Calculations on one H2 molecule in bond-switching model of amorphous SiO2 at normal density (bottleneck geometry for a single cell: centre to nearest atom of the empty glass 2.37 Å, shortest guest–glass separation H···O 2.23 Å) with PBE0-D3(BJ) on r2SCAN+rVV10 geometries (remark: the same calculation in r2SCAN+rVV10 missed its lab check on average over such films; the glass is a bond-switching model; what the saddle joins is unconfirmed) yield an energy barrier for permeation from the gas phase to the highest saddle point on the most favourable path through the glass of 0.12 eV and a bottleneck energy of the easiest diffusion path through the glass, relative to the most stable site of 0.27 eV.
With r2SCAN on r2SCAN+rVV10 geometries, we obtain for one H2 molecule in organosilicate glass (SiCOH) with one methyl group to three Si (modelled as Si30C10O55H30) (at one cell's bottleneck, centred 2.27 Å from the nearest atom of the undisturbed glass, closest contact H to H 2.19 Å) (remark: not checked against measurements; the glass is a bond-switching model; the gas only turns or shifts at the saddle; the top is approximate, as no saddle converged) an energy barrier for permeation from the gas phase to the highest saddle point on the most favourable path through the glass of 0.17 eV and a bottleneck energy of the easiest diffusion path through the glass, relative to the most stable site of 0.21 eV.
Calculations on one HCl molecule in amorphous SiOCN (hydrogen content 11 at.%, cell composition Si40O40N18C10H14) (at one cell's limiting aperture, a ring window of 7 Si, 2 N and 5 O atoms, centered 1.75 Å from the closest atom of the undeformed glass, nearest contact H–O 1.84 Å) with r2SCAN+rVV10 (remark: not checked against measurements; the glass is a bond-switching model; for the intact gas, which may also react with the glass) yield an energy barrier for permeation from the gas phase to the highest saddle point on the most favourable path through the glass of 2.63 eV, a bottleneck energy of the easiest diffusion path through the glass, relative to the most stable site of 3.21 eV and a ΔZPE (permeation barrier) of 0.08 eV.
Calculations on one CO2 molecule in porous organosilica glass (SiCOH) with Me/Si = 2/3 (simulation cell: Si27C18O45H54) (bottleneck geometry for a single cell: centre to nearest atom of the empty glass 2.68 Å, shortest guest–glass separation C···H 2.72 Å) with rev-vdW-DF2 on r2SCAN+rVV10 geometries (remark: not checked against measurements; the glass is a bond-switching model; a lower path may be missing) yield an energy barrier for permeation from the gas phase to the highest saddle point on the most favourable path through the glass of -0.19 eV and a bottleneck energy of the easiest diffusion path through the glass, relative to the most stable site of 0.23 eV.
Calculations on one Kr atom in hydrogenated amorphous silicon nitride (SiN:H) with 20% H (modelled as Si44N62H26) (at one cell's bottleneck, in a ring of 6 Si and 6 N atoms, centred 0.92 Å from the nearest atom of the undisturbed glass, closest contact Kr to H 2.26 Å) with r2SCAN+rVV10 (remark: not checked against measurements; the glass is a bond-switching model) yield an energy barrier for permeation from the gas phase to the highest saddle point on the most favourable path through the glass of 5.17 eV, a bottleneck energy of the easiest diffusion path through the glass, relative to the most stable site of 5.56 eV and a ΔZPE (permeation barrier) of 0.03 eV.
With r2SCAN on r2SCAN+rVV10 geometries, we obtain for one HCl molecule in fluorosilicate glass (SiOF) with 7% F (modelled as Si36F8O68) (remark: not checked against measurements; the glass is a bond-switching model) a median permeation barrier over 5 cells (highest point on the lowest-barrier path through the glass, relative to the free gas) of 0.88 eV and a median diffusion activation energy ED (5 cells, maximum along the most favourable pathway through the glass, measured from the most stable site) of 1.04 eV.
With PBE0-D3(BJ) on r2SCAN+rVV10 geometries, we obtain for one Xe atom in organosilicate glass (SiCOH) with one methyl group to each Si (modelled as Si22C22O33H66) (at one cell's bottleneck, centred 0.87 Å from the nearest atom of the undisturbed glass, closest contact Xe to H 2.90 Å) (remark: not checked against measurements; the glass is a bond-switching model; a lower path may be missing) an energy barrier for permeation from the gas phase to the highest saddle point on the most favourable path through the glass of 0.46 eV and a bottleneck energy of the easiest diffusion path through the glass, relative to the most stable site of 0.78 eV.
With PBE0-D3(BJ) on r2SCAN+rVV10 geometries, we obtain for one H2 molecule in amorphous HfSiO4 (at one cell's bottleneck, in a ring of 3 Hf, 2 Si and 5 O atoms, centred 2.06 Å from the nearest atom of the undisturbed glass, closest contact H to O 2.22 Å) (remark: not checked against measurements; a learned potential made the glass; the top is approximate, as no saddle converged) an energy barrier for permeation from the gas phase to the highest saddle point on the most favourable path through the glass of 0.53 eV and a bottleneck energy of the easiest diffusion path through the glass, relative to the most stable site of 0.72 eV.
With rev-vdW-DF2 on r2SCAN+rVV10 geometries, we obtain for one CH4 molecule in phosphosilicate glass (P/Si molar ratio 0.125, simulated as Si32P4O74) (at one cell's limiting aperture, a ring window of 7 Si, 2 P and 9 O atoms, centered 1.8 Å from the closest atom of the undeformed glass, nearest contact H–O 2.02 Å) (remark: not checked against measurements; the glass is a bond-switching model) an energy barrier for permeation from the gas phase to the highest saddle point on the most favourable path through the glass of 1.69 eV and a bottleneck energy of the easiest diffusion path through the glass, relative to the most stable site of 1.96 eV.
Calculations on one Kr atom in amorphous organosilica (SiCOH) with a quarter of its siloxane linkages replaced by Si-CH2-Si (represented by Si32C16O48H32) (one cell's bottleneck, 11 Si/3 C/8 O ring, center 0.95 Å from nearest pristine-glass atom, min. contact 2.43 Å (Kr–H)) with PBE0-D3(BJ) on r2SCAN+rVV10 geometries (remark: not checked against measurements; the glass is a bond-switching model) yield an energy barrier for permeation from the gas phase to the highest saddle point on the most favourable path through the glass of 1.61 eV and a bottleneck energy of the easiest diffusion path through the glass, relative to the most stable site of 1.93 eV.
Calculations on one Kr atom in amorphous Si42C10O64 cell representing H-free SiOC with 9 at.% C (at one cell's limiting aperture, a ring window of 6 Si, 1 C and 5 O atoms, centered 1.8 Å from the closest atom of the undeformed glass, nearest contact Kr–O 2.51 Å) with r2SCAN on r2SCAN+rVV10 geometries (remark: not checked against measurements; the glass is a bond-switching model) yield an energy barrier for permeation from the gas phase to the highest saddle point on the most favourable path through the glass of 4.46 eV and a bottleneck energy of the easiest diffusion path through the glass, relative to the most stable site of 4.56 eV.
With rev-vdW-DF2 on r2SCAN+rVV10 geometries, we obtain for one H2O molecule in B- and P-doped silica glass with B:P:Si = 3:2:14 (simulated as Si28B6P4O75) (one cell's bottleneck, ring composition 6 Si, 1 B, 1 P, 8 O, center 2.13 Å from the nearest unperturbed host atom, shortest guest–host distance 1.77 Å (H–O)) (remark: not checked against measurements; the glass is a bond-switching model; a lower path may be missing) an energy barrier for permeation from the gas phase to the highest saddle point on the most favourable path through the glass of 0.08 eV and a bottleneck energy of the easiest diffusion path through the glass, relative to the most stable site of 1.02 eV.
With rev-vdW-DF2 on r2SCAN+rVV10 geometries, we obtain for one Kr atom in amorphous SiBCN with 8% H (modelled as Si28B24N54C8H10) (at one cell's bottleneck, in a ring of 8 Si, 3 B and 11 N atoms, centred 1.94 Å from the nearest atom of the undisturbed glass, closest contact Kr to H 2.37 Å) (remark: not checked against measurements; the glass is a bond-switching model) an energy barrier for permeation from the gas phase to the highest saddle point on the most favourable path through the glass of 2.29 eV.
Calculations on one Ar atom in a-SiO2 with OH:Si = 1:6 (Si36O75H6 cell) (diffusion bottleneck of a single cell, in an Si7O7 ring, centered 2.17 Å from the closest atom of the guest-free glass, closest contact d(Ar–O) = 2.69 Å) with r2SCAN on r2SCAN+rVV10 geometries (remark: not checked against measurements; the glass is a bond-switching model) yield an energy barrier for permeation from the gas phase to the highest saddle point on the most favourable path through the glass of 1.12 eV and a bottleneck energy of the easiest diffusion path through the glass, relative to the most stable site of 1.21 eV.
Calculations on one H2 molecule in amorphous SiOₓ with x = 1.75 (modelled as Si40O70) (at one cell's bottleneck, in a ring of 8 Si and 7 O atoms, centred 2.19 Å from the nearest atom of the undisturbed glass, closest contact H to O 2.22 Å) with rev-vdW-DF2 on r2SCAN+rVV10 geometries (remark: not checked against measurements; the glass is a bond-switching model) yield an energy barrier for permeation from the gas phase to the highest saddle point on the most favourable path through the glass of 0.45 eV and a bottleneck energy of the easiest diffusion path through the glass, relative to the most stable site of 0.60 eV.